When C22H8NiO6S12 (#14) (1.5 GPa) is calculated with rSCAN (remark: doubtful), the electron effective mass is 1.78 electron masses.
When MgSc2O4 (#64) is calculated with mBJ, the electron effective mass is 1.65 electron masses.